Simulation summary

Within LAK on r²SCAN geometries, an O atom (neighbours Ga at 1.82 Å (which has 4 O), Ga at 1.88 Å (4 O), In at 2.22 Å (4 O); 4.44 Å from the defect) at interstitial H (charge 0; as a hydroxyl; nearest metals Ga at 2.4 Å, Zn at 2.6 Å, In at 2.7 Å, Ga at 3.2 Å and Zn at 3.2 Å) in amorphous InGaZnO₄ with a low mass density of 4.75 g cm⁻³ (remark: not checked against measurements; a learned potential made the glass; it may ionize in a larger cell) is found to have a ¹⁷O isotropic hyperfine coupling constant of -74.4 MHz, a ¹⁷O hyperfine principal value (smallest in magnitude) of -68.5 MHz, a principal value of A(¹⁷O) with the second-largest magnitude of -68.9 MHz and a largest-magnitude principal value of the ¹⁷O hyperfine tensor of -85.9 MHz.

Within HSE06 on r²SCAN geometries, an O atom (neighbours Ga at 1.86 Å (which has 4 O), Ga at 1.89 Å (3 O), Zn at 1.98 Å (4 O); 3.09 Å from the defect) at an O vacancy holding one H (charge 0; as H on metal; the missing O was bonded to 3 Ga; nearest metals Ga at 1.8 Å, Ga at 2.1 Å, Ga at 2.3 Å, Zn at 2.8 Å and Ga at 3.1 Å) in amorphous mixed oxide of indium, gallium and zinc in the atomic proportions 1:4:1 (remark: not checked against measurements; a learned potential made the glass; this form is never the stable one in HSE06) is found to have a ¹⁷O isotropic hyperfine coupling constant of -99.0 MHz, a ¹⁷O hyperfine principal value (smallest in magnitude) of -89.0 MHz, a principal value of A(¹⁷O) with the second-largest magnitude of -90.0 MHz and a largest-magnitude principal value of the ¹⁷O hyperfine tensor of -117 MHz.

An O atom (neighbours Ga at 1.82 Å (which has 5 O), Ga at 1.90 Å (5 O), In at 2.14 Å (4 O); 3.18 Å from the defect) at an O vacancy holding one H (charge 0; as H on metal; the missing O was bonded to 1 In and 3 Ga; nearest metals Ga at 1.4 Å, Ga at 2.2 Å, In at 2.3 Å, Ga at 2.7 Å and Ga at 3.3 Å) in a-In-Ga-O (cation ratio In:Ga = 1:2) was studied in r²SCAN (remark: not checked against measurements; a learned potential made the glass; it may ionize in a larger cell; this form is never the stable one in HSE06), where its ¹⁷O isotropic hyperfine coupling constant equals -90.0 MHz, its ¹⁷O hyperfine principal value (smallest in magnitude) equals -79.0 MHz, its principal value of A(¹⁷O) with the second-largest magnitude equals -79.0 MHz and its largest-magnitude principal value of the ¹⁷O hyperfine tensor equals -110 MHz.

Within HSE06 on r²SCAN geometries, an O atom (neighbours Ga at 1.91 Å (which has 4 O), Zn at 2.03 Å (4 O), Zn at 2.10 Å (4 O), Zn at 2.11 Å (4 O); 4.36 Å from the defect) at an O vacancy holding one H (charge 0; as H on metal; the missing O was bonded to 1 In and 2 Zn; nearest metals Zn at 1.6 Å, In at 2.1 Å, In at 2.5 Å, Ga at 3.0 Å and Zn at 3.0 Å) in amorphous mixed oxide of indium, gallium and zinc in the atomic proportions 1:1:4 (remark: not checked against measurements; a learned potential made the glass; this form is never the stable one in HSE06) is found to have a ¹⁷O isotropic hyperfine coupling constant of -47.5 MHz, a ¹⁷O hyperfine principal value (smallest in magnitude) of -39.8 MHz, a principal value of A(¹⁷O) with the second-largest magnitude of -39.9 MHz and a largest-magnitude principal value of the ¹⁷O hyperfine tensor of -62.7 MHz.

An O atom (neighbours Ga at 1.89 Å (which has 3 O), Ga at 1.98 Å (5 O), Zn at 2.04 Å (4 O), Zn at 2.24 Å (5 O); 3.48 Å from the defect) at an O vacancy holding one H (charge 0; as H on metal; the missing O was bonded to 2 In, 1 Ga and 1 Zn; nearest metals In at 2.0 Å, Zn at 2.2 Å, Ga at 2.4 Å, In at 2.9 Å and Ga at 3.5 Å) in amorphous In-Ga-Zn oxide (In:Ga:Zn = 2:3:1) was studied in LAK on r²SCAN geometries (remark: not checked against measurements; a learned potential made the glass; it may ionize in a larger cell; this form is never the stable one in HSE06), where its ¹⁷O isotropic hyperfine coupling constant equals -69.0 MHz, its ¹⁷O hyperfine principal value (smallest in magnitude) equals -50.0 MHz, its principal value of A(¹⁷O) with the second-largest magnitude equals -50.0 MHz and its largest-magnitude principal value of the ¹⁷O hyperfine tensor equals -107 MHz.

Within r²SCAN, an O atom (neighbours Zn at 2.04 Å (which has 5 O), Zn at 2.06 Å (4 O), In at 2.08 Å (4 O), In at 2.33 Å (6 O); 2.31 Å from the defect) at an O vacancy with one H 4.3 Å away (charge 0; as H on metal; the missing O was bonded to 2 In and 2 Zn; the metals nearest to the vacant site are Zn at 1.9 Å, In at 2.1 Å, Zn at 2.2 Å, Zn at 2.6 Å and Zn at 3.2 Å) in amorphous mixed oxide of indium, gallium and zinc in the atomic proportions 1:1:2 (remark: not checked against measurements; a learned potential made the glass; it may ionize in a larger cell; this form is never the stable one in HSE06) is found to have a ¹⁷O isotropic hyperfine coupling constant of -39.7 MHz, a ¹⁷O hyperfine principal value (smallest in magnitude) of -29.4 MHz, a principal value of A(¹⁷O) with the second-largest magnitude of -29.9 MHz and a largest-magnitude principal value of the ¹⁷O hyperfine tensor of -59.9 MHz.

Within r²SCAN, an O atom (neighbours Ga at 1.86 Å (which has 4 O), Ga at 1.96 Å (5 O), Ga at 1.98 Å (4 O); 5.26 Å from the defect) at an O vacancy (charge +1; the missing O was bonded to 3 Ga; nearest metals Ga at 2.1 Å, Ga at 2.5 Å, Ga at 2.6 Å, Zn at 2.7 Å and Ga at 3.5 Å) in amorphous mixed oxide of indium, gallium and zinc in the atomic proportions 1:3:2 (remark: not checked against measurements; a learned potential made the glass; this form is never the stable one in HSE06) is found to have a ¹⁷O isotropic hyperfine coupling constant of -85.0 MHz, a ¹⁷O hyperfine principal value (smallest in magnitude) of -66.0 MHz, a principal value of A(¹⁷O) with the second-largest magnitude of -66.0 MHz and a largest-magnitude principal value of the ¹⁷O hyperfine tensor of -123 MHz.